First-principles data

Compound, Case, Theory, Remark, Result
a-In–Ga–Zn–O with cation ratio In:Ga:Zn = 1:4:1, "Ga atom (bonded to 4 O; 2.76 Å from the defect) at an O vacancy holding one H (charge -1; as H on metal; the missing O was bonded to 1 In, 1 Ga and 1 Zn; nearest metals Zn at 2.2 Å, Ga at 2.2 Å, In at 2.5 Å, Ga at 2.8 Å and Zn at 3.1 Å)", HSE06 on r2SCAN geometries, "such values missed their lab check; a learned potential made the glass; it may ionize in a larger cell; metals trap two of the electrons, and in HSE06 such forms are almost never as stable as charge +1", ⁷¹Ga quadrupolar coupling constant C_Q 17.5 MHz
amorphous In-Ga oxide (In:Ga = 1:5), "Ga atom (bonded to 4 O; 3.47 Å from the defect) at an O vacancy holding one H (charge -1; as H on metal; the missing O was bonded to 3 Ga; nearest metals Ga at 1.4 Å, Ga at 1.9 Å, Ga at 2.0 Å, Ga at 3.2 Å and Ga at 3.5 Å)", LAK on r2SCAN geometries, "such values missed their lab check; a learned potential made the glass; metals trap two of the electrons, and in HSE06 such forms are almost never as stable as charge +1", ⁷¹Ga quadrupolar coupling constant C_Q -19.2 MHz
amorphous Ga-Zn-O with Ga:Zn = 5:1, "Ga atom (bonded to 5 O; 3.38 Å from the defect) at an O vacancy with one H 2.9 Å away (charge -1; as H on metal; the missing O was bonded to 3 Ga; the metals nearest to the vacant site are Ga at 1.6 Å, Ga at 1.6 Å, Ga at 2.1 Å, Ga at 3.4 Å and Ga at 3.4 Å)", LAK on r2SCAN geometries, such values missed their lab check; a learned potential made the glass; metals trap two of the electrons, ⁷¹Ga quadrupolar coupling constant C_Q 3.4 MHz
amorphous Ga2O3 (a-Ga2O3), "Ga atom (bonded to 4 O; 2.63 Å from the defect) at an O vacancy with one H 3.0 Å away (charge -1; as H on metal; the missing O was bonded to 3 Ga; the metals nearest to the vacant site are Ga at 1.5 Å, Ga at 1.8 Å, Ga at 2.3 Å, Ga at 3.2 Å and Ga at 3.5 Å)", r2SCAN meta-GGA, such values missed their lab check; a learned potential made the glass; metals trap two of the electrons, ⁷¹Ga quadrupolar coupling constant C_Q -17.9 MHz; quadrupolar asymmetry 0.83